## 4H-silicon carbide, Hg replacing Si, at the h site of Si, total magnetic moment 1 μ_B for q = -1 and 0 μ_B for q = -2
hybrid DFT (HSE06) results
remark: such values missed their lab check
Franck–Condon shift d_FC in charge state -1, from the geometry of charge state -2: 0.28 eV
mean number of phonons emitted (Huang–Rhys factor) on relaxing in charge state -1 from the charge -2 geometry: 5.3
effective phonon energy at charge -1, -1/-2 configuration coordinate: 41 meV
Franck–Condon shift d_FC in charge state -2, from the geometry of charge state -1: 0.30 eV
mean number of phonons emitted (Huang–Rhys factor) on relaxing in charge state -2 from the charge -1 geometry: 5.5
effective phonon energy at charge -2, -1/-2 configuration coordinate: 44 meV

## monoclinic gallia, W replacing Ga, Ga site with 6 O ligands, mean bond length 2.00 Å, net spin moment 0 μB when the charge is +3 and 1 μB when it is +2
hybrid DFT (HSE06) results
remark: such values missed their lab check
Franck–Condon shift d_FC in charge state +3, from the geometry of charge state +2: 1.10 eV
mean number of phonons emitted (Huang–Rhys factor) on relaxing in charge state +3 from the charge +2 geometry: 25
effective phonon energy at charge +3, +3/+2 configuration coordinate: 38 meV
Franck–Condon shift d_FC in charge state +2, from the geometry of charge state +3: 1.13 eV
mean number of phonons emitted (Huang–Rhys factor) on relaxing in charge state +2 from the charge +3 geometry: 25
effective phonon energy at charge +2, +3/+2 configuration coordinate: 39 meV

## wurtzite gallium(III) nitride, Ge replacing Ga complexed with a H interstitial defect, spin-polarized, total moment 1 μB at charge state +1 and 0 μB at charge state 0, not the lowest-energy structure but a metastable one at charge state +1
hybrid DFT (HSE06) results
remark: one charge is never the lowest (negative U); the pair isn't bound at some charges; such values missed their lab check
Franck–Condon shift d_FC in charge state +1, from the geometry of charge state 0: 1.00 eV
mean number of phonons emitted (Huang–Rhys factor) on relaxing in charge state +1 from the charge 0 geometry: 24
effective phonon energy at charge +1, +1/0 configuration coordinate: 38 meV
Franck–Condon shift d_FC in charge state 0, from the geometry of charge state +1: 1.24 eV
mean number of phonons emitted (Huang–Rhys factor) on relaxing in charge state 0 from the charge +1 geometry: 24
effective phonon energy at charge 0, +1/0 configuration coordinate: 50 meV

## beta-silicon nitride (P63/m), Nb replacing Si, spin-polarized, total moment 2 μB at charge state -1 and 1 μB at charge state -2
hybrid DFT (HSE06) results
remark: such values missed their lab check
Franck–Condon shift d_FC in charge state -1, from the geometry of charge state -2: 1.23 eV
mean number of phonons emitted (Huang–Rhys factor) on relaxing in charge state -1 from the charge -2 geometry: 25
effective phonon energy at charge -1, -1/-2 configuration coordinate: 44 meV
Franck–Condon shift d_FC in charge state -2, from the geometry of charge state -1: 0.85 eV
mean number of phonons emitted (Huang–Rhys factor) on relaxing in charge state -2 from the charge -1 geometry: 19
effective phonon energy at charge -2, -1/-2 configuration coordinate: 37 meV

## diamond cubic Si (Fd-3m), Zn on Si's site next to interstitial H, net spin 1 μB at charge 0 and 0 μB at charge -1
hybrid DFT (HSE06) results
remark: from an extrapolated curve; such values missed their lab check
Franck–Condon shift d_FC in charge state 0, from the geometry of charge state -1: 0.12 eV
mean number of phonons emitted (Huang–Rhys factor) on relaxing in charge state 0 from the charge -1 geometry: 5.0

## alpha-quartz SiO2 (P3221), Be on Si's site, net spin 0 μB at charge 0 and 1 μB at charge -1
hybrid DFT (HSE06) results
remark: the spin is unsure; a lower electronic state was found; such values missed their lab check
Franck–Condon shift d_FC in charge state 0, from the geometry of charge state -1: 2.06 eV
Franck–Condon shift d_FC in charge state -1, from the geometry of charge state 0: 4.85 eV

## monoclinic hafnium dioxide (P21/c), In replacing Hf complexed with an O-site vacancy, O site with 3 Hf ligands, mean bond length 2.08 Å, net spin moment 0 μB when the charge is -1 and 1 μB when it is -2
hybrid DFT (HSE06) results
remark: such values missed their lab check
Franck–Condon shift d_FC in charge state -1, from the geometry of charge state -2: 0.90 eV
mean number of phonons emitted (Huang–Rhys factor) on relaxing in charge state -1 from the charge -2 geometry: 24
effective phonon energy at charge -1, -1/-2 configuration coordinate: 30 meV
effective phonon energy at charge -2, -1/-2 configuration coordinate: 29 meV

## monoclinic zirconium oxide (P21/c), Cr replacing Zr, spin-polarized, total moment 2 μB at charge state 0 and 3 μB at charge state -1
DFT (r2SCAN) results
remark: such values missed their lab check
Franck–Condon shift d_FC in charge state 0, from the geometry of charge state -1: 0.92 eV
mean number of phonons emitted (Huang–Rhys factor) on relaxing in charge state 0 from the charge -1 geometry: 18
effective phonon energy at charge 0, 0/-1 configuration coordinate: 44 meV
Franck–Condon shift d_FC in charge state -1, from the geometry of charge state 0: 1.11 eV
mean number of phonons emitted (Huang–Rhys factor) on relaxing in charge state -1 from the charge 0 geometry: 22
effective phonon energy at charge -1, 0/-1 configuration coordinate: 44 meV

## corundum (aluminium oxide), Ru replacing Al, spin-polarized, total moment 2 μB at charge state -3 and 1 μB at charge state -4, not the lowest-energy structure but a metastable one at charge state -3
DD-r2SCAN results
remark: one charge is never the lowest (negative U); an unsure charge correction; such values missed their lab check
Franck–Condon shift d_FC in charge state -3, from the geometry of charge state -4: 3.29 eV

## 2H-MoTe2 (P63/mmc), Sb on Mo's site
r2SCAN+rVV10 with HSE06 band edges results
remark: a charge may not be stable; unreliable, as a larger cell changes the relaxation energy greatly; this method missed its lab check on levels
lattice relaxation energy for electron capture by the 0 charge state: 0.06 eV

## monoclinic IGZO (InGaZnO4) (P2/m), Se replacing O, ordered-cation cell, O site, neighbours 1 Ga + 3 In, d_avg = 2.15 Å, M = 1 μB (q = +1), M = 0 μB (q = 0), metastable at q = +1
HISS results
remark: one charge is never the lowest (negative U); such values missed their lab check
Franck–Condon shift d_FC in charge state +1, from the geometry of charge state 0: 0.84 eV
mean number of phonons emitted (Huang–Rhys factor) on relaxing in charge state +1 from the charge 0 geometry: 28
effective phonon energy at charge +1, +1/0 configuration coordinate: 24 meV
Franck–Condon shift d_FC in charge state 0, from the geometry of charge state +1: 1.08 eV
mean number of phonons emitted (Huang–Rhys factor) on relaxing in charge state 0 from the charge +1 geometry: 33
effective phonon energy at charge 0, +1/0 configuration coordinate: 28 meV

## zinc-blende ZnSe (F-43m), Ni replacing Zn, spin-polarized, total moment 2 μB at charge state 0 and 1 μB at charge state -1
hybrid DFT (HSE06) results
remark: such values missed their lab check
Franck–Condon shift d_FC in charge state 0, from the geometry of charge state -1: 0.21 eV
mean number of phonons emitted (Huang–Rhys factor) on relaxing in charge state 0 from the charge -1 geometry: 12
effective phonon energy at charge 0, 0/-1 configuration coordinate: 15 meV
Franck–Condon shift d_FC in charge state -1, from the geometry of charge state 0: 0.20 eV
mean number of phonons emitted (Huang–Rhys factor) on relaxing in charge state -1 from the charge 0 geometry: 11
effective phonon energy at charge -1, 0/-1 configuration coordinate: 15 meV